Computed values

Within GGA-PBEsol, migration of the Ni interstitial in theta-Al2O3 (path: the lowest for long-range travel along one line, charge +2) (remark: a rival form or path lies close; the supercell may bias an open shell's anisotropy; not checked against measurements) is found to have a slope of the migration barrier with tensile biaxial strain in the (001) plane of -149 meV/% and a slope of the migration barrier with tensile strain under uniaxial stress along [100] of -37 meV/%.
Migration of the Fe interstitial in OZn (path: the lowest for long-range travel within one plane, charge +2) was studied in r²SCAN (remark: a rival form or path lies close; the supercell may bias an open shell's anisotropy; not checked against measurements), where its slope of the migration barrier with tensile biaxial strain in the (001) plane equals -19 meV/%, its slope of the migration barrier with tensile strain under uniaxial stress along [100] (minimum over orientations) equals -24 meV/% and its slope of the migration barrier with tensile strain under uniaxial stress along [100] (maximum over orientations) equals 14 meV/%.
Within HSE, migration of the vanadium interstitial in baddeleyite (O2Zr) (path: the lowest for long-range travel along one line, charge +2) (remark: a rival form or path lies close; the supercell may bias an open shell's anisotropy; not checked against measurements) is found to have a slope of the migration barrier with tensile biaxial strain in the (001) plane of -88 meV/% and a slope of the migration barrier with tensile strain under uniaxial stress along [100] of -100 meV/%.
Within HSE, Ni migration by the interstitial mechanism in MgO (space group Fm-3m) (path: the lowest for long-range travel, charge +2) (remark: a rival form or path lies close; the supercell may bias an open shell's anisotropy; not checked against measurements) is found to have a slope of the migration barrier with tensile biaxial strain in the (001) plane (minimum over orientations) of -296 meV/%, a slope of the migration barrier with tensile biaxial strain in the (001) plane (maximum over orientations) of 139 meV/%, a slope of the migration barrier with tensile strain under uniaxial stress along [110] (minimum over orientations) of -148 meV/% and a slope of the migration barrier with tensile strain under uniaxial stress along [110] (maximum over orientations) of 66 meV/%.